First-principles data

compound, symmetry, system, method, remark, result, experimental value
Rb2LiCrBr6, P-3m1, -, GGA-PBEsol, -, net magnetic moment 0.30 μB per atom, -
Mo₂C (molybdenum hemicarbide), -, "(112̄0)-cut slab, thickness ~10 Å, Ti replacing the outermost Mo atoms", r²SCAN, doubtful, work function 3.16 eV, -
corundum-type diindium trisulfide, -, "point defect Nb_In, 1 in every 12 substituted", HSE, "doubtful: the moment doesn't fit the electron count, so bands are partly filled on this k-mesh", computed widest gap near the Fermi level 1.029 eV; computed gap between filled and empty levels 0.000 eV; net spin moment of the cell 0.500 μB; largest spin moment on one atom 0.372 μB, undoped In2S3 (I41/amd): band gap = 2.1 eV
hexagonal ScPd₂Ga, "P6₃/mmc, No. 194", "(101̄0)-oriented surface, t_film = 7.4 Å", r2SCAN+SOC, -, density of states within about 0.2 eV of the Fermi level 0.634 states/eV per atom, -
hexagonal TaCrAlC, "P6̄m2, No. 187", "neutral point defect Alᵢ, 32 atoms per supercell", GGA-PBEsol, -, density of states within about 0.4 eV of the Fermi level 0.631 states/eV per atom; spin polarisation near the Fermi level 12.61 %; largest spin moment on one atom 0.518 μB, -
4H-SiC, P63mc, "As substituting for C (site 2 of 2), 1 in 36", r²SCAN, -, lattice constant a 3.099 Å; lattice constant c 10.15 Å; mean distance from the doped site to its 4 nearest neighbours 2.206 Å; change in volume per atom 2.140 %, -
hexagonal ZrTiCSe, "P6₃mc, No. 186", "point defect Si_C, 1 in every 8 substituted", HSE, -, density of states within about 0.4 eV of the Fermi level 0.239 states/eV per atom, -
monoclinic CsMgTlTe₂, "C2/m, No. 12", -, HSEsol, -, computed smallest direct gap 2.313 eV, -